Computed values

At the PET-OMAD-S (machine-learned potential) level, orthorhombic Sn₂GeC (space group I2₁2₁2₁) ((001) biaxial strain, ε = +2.4%) shows a volume per atom of 21.3 Å³ per atom.
At the DFT (PBEsol) level, tetragonal lutetium silver sulfide LuAgS₂ (space group I4₁/amd) ((100) plane strained biaxially by +1.6%, remaining dimensions unchanged) shows an average nearest-neighbour interatomic distance of 2.660 Å, a minimum first-shell distance around Lu of 2.660 Å and a maximum first-shell Lu–neighbour separation r_max of 2.700 Å.
According to DFT (PBE), trigonal indium scandium aluminum nitride InSc₂AlN₄ (space group P3m1) has a volume per atom of 13.9 Å³ per atom.
According to DFT (r2SCAN), cubic barium strontium lead oxide BaSrPb₂O₆ (space group Fm-3m) (remark: doubtful: it includes the strain energy of another functional's geometry) has a formation energy of -1.86 eV per atom.
At the SCAN level, a 2D sheet of titanium tin tantalum sulfide TiSnTaS₆ (remark: doubtful) shows an E_vac − E_F of 5.77 eV.
According to PET-OMat-S (machine-learned potential), hexagonal-diamond Ge (space group P6₃/mmc) ((0001) biaxial strain, ε = -1%) has a strain energy E_s of 2.156 meV atom⁻¹ and a mean biaxial stress (tension positive) of -1.480 GPa.
At the SevenNet-l3i5 (machine-learned potential) level, trigonal hafnium molybdenum carbide HfMoC (space group P3m1) shows a volume per atom of 14.3 Å³ per atom.
According to DFT (LDA), cubic MnCu₃ intermetallic (space group Pm-3m) (remark: not the ground state; doubtful) has an avg. Fermi velocity v_F of 2.712 10⁵ m/s.